{"formula": "GaMo4GeC2", "sg": "No. 187", "xc": "DFT (r2SCAN)", "a [Å]": 3.109, "c-axis lattice parameter [Å]": 12.73, "calculated density [g cm⁻³]": 8.574, "mean nearest-neighbour (NN) spacing [Å]": 2.271}
{"formula": "GeSi6C3", "sg": "No. 160", "case": "at a pressure of 4.5 GPa", "xc": "r2SCAN+rVV10", "a [Å]": 3.037, "c-axis lattice parameter [Å]": 48.96, "calculated density [g cm⁻³]": 3.531, "mean nearest-neighbour (NN) spacing [Å]": 1.986, "minimum first-shell distance around Ge [Å]": 2.234, "distance from germanium to the furthest atom in its first coordination sphere [Å]": 2.234}
{"formula": "SiCl2F3Br", "sg": "No. 64", "case": "at a pressure of 0.5 GPa", "xc": "r2SCAN+D3(BJ)", "a [Å]": 6.518, "lattice parameter b [Å]": 7.680, "c-axis lattice parameter [Å]": 22.68, "calculated density [g cm⁻³]": 2.760, "mean nearest-neighbour (NN) spacing [Å]": 1.892, "average nearest-neighbor distance at the 3-coordinate Br site [Å]": 2.347}
{"formula": "BiSbSeTe2", "sg": "No. 5", "xc": "DFT-PBEsol", "a [Å]": 10.87, "lattice parameter b [Å]": 7.808, "c-axis lattice parameter [Å]": 7.472, "calculated density [g cm⁻³]": 7.241, "mean nearest-neighbour (NN) spacing [Å]": 2.826, "lattice angle β of the conventional cell [degrees]": 105.8}